Computed values

Crystal, Case, Functional, Mean Born effective charge of Be [e], Mean Born effective charge of Hf [e], Mean Born effective charge of Zr [e], Mean Born effective charge of O [e]
polar orthorhombic (Pca21) Hf0.5Zr0.5O2 with Be on 3.12% of the cation sites and compensating vacancies on 1.56% of the O sites, "(001) film, +2% biaxial strain, one Zr16Hf15BeO63 SQS", r²SCAN+rVV10, 1.93, 5.21, 5.28, -2.61